First-principles data

Crystal  Case  Functional  Remark  TS energy vs. gas-phase reactant [eV]
the reaction HCOOH* → HCOO* + H* on Ru(0001) precovered with 9.8 O per nm²  1.02 nm² cell  r²SCAN+rVV10//rev-vdW-DF2  the same calculation in rev-vdW-DF2 missed its lab check on clean surfaces' barriers; any barrier to entering the layer is left out  -0.38